DFT-r2SCAN predicts that Au₃Cd (P6₃/mmc, #194) has an energy of formation of -0.15 eV per atom. DFT-r2SCAN gives Sr2Nb2O7 (Ima2) a net moment of 0.00 μB per atom. DFT-HSE06 gives KZn₄P₃ (R3̄m, #166) a calculated least direct gap of 1.44 eV. r2SCAN+rVV10 gives Ta₂Au₇Cd₆ (I4/mmm, #139) (non-spin-polarized) a density of 14.58 g/cm³, a cohesive energy of 3.57 eV/atom and a states at Fermi level of 0.426 per eV per atom. r2SCAN, of the electrons alone, at long wavelengths predicts that NaHfF5 (C2/c) has a refractive index of 1.387 and a birefringence of 0.003. DFT-HSE06 predicts that MgNiO₃ (R3̄, #148) has a calculated band gap of 3.12 eV. vdW-DF3-opt2 gives PdZr2S4 (Cm) a density of 4.78 g/cm³. DFT-r2SCAN gives Pr₂Os₃B₅ (C2, #5) a density of 10.66 g/cm³, an energy above competing phases of 248 meV/atom and a states at Fermi level of 0.38 per eV per atom. Measurements on BiPtTe (pyrite type) find a superconducting temperature of 1.15 K. isotropic Eliashberg theory in PBEsol predicts that maslovite (BiPtTe) has a superconducting temperature by isotropic Eliashberg theory of 0.9 K. r2SCAN+U predicts that Li₆AlCrO₄F₄ (P2/m, #10) has a net moment of 0.00 μB per atom. DFT-r2SCAN gives garnet-type Ca₃Lu₂Ge₃O₁₂ a net moment of 0.00 μB per atom. DFT-r2SCAN predicts that Na₂Ag₂Sn (P3̄m1, #164) has a net moment of 0.00 μB per atom.